Calculated properties

r2SCAN with semicore states predicts that an O atom (bonded to 1 Ga and 3 Zn at 1.84 to 2.20 Å) in amorphous Ga-Zn-O with Ga:Zn = 1:1 (defect-free quenched configuration #8) (remark: such values missed their lab check; a learned potential made the glass; the sign means little, as η is near 1) has a nuclear quadrupole coupling constant C_Q of ¹⁷O of -3.36 MHz.
G0W0@ωB97X-D3(BJ)//ωB97X-D3(BJ) predicts that gaseous SnOBr (name: bromooxotin) (remark: not checked against measurements) has a vertical ionization energy from occupied level 13 (counted from the HOMO, degenerate levels as one) of 23.8 eV, a vertical ionization energy from occupied level 14 (counted from the HOMO, degenerate levels as one) of 27.4 eV and a vertical ionization energy from occupied level 15 (counted from the HOMO, degenerate levels as one) of 29.6 eV.
r2SCAN on HSE06 geometries predicts that a C-on-Si antisite defect adjacent to substitutional Al on the Si site in 3C-SiC [F4̄3m, #216] (3C polytype, charge 0, spin 1/2, about Cs symmetry, nucleus: Al with 4 C at 1.95 to 2.19 Å, part of the defect, 2.19 Å from the atom with the most spin) has a ²⁷Al quadrupolar coupling constant of 15.4 MHz and a Voronoi spin population of the atom of 0.045 electrons.
r2SCAN ΔSCF on r2SCAN+rVV10 geometries gives an O atom (bonded to 3 Pt of the surface) of reacted N2O (split into N2 (on Pt) and O (on Pt)) on clean (111) surface of platinum (surface concentration Γ = 0.94 nm⁻²) (remark: other products may be lower) an O 1s core-level binding energy relative to EF (calibrated against one experimental peak) of 529.93 eV.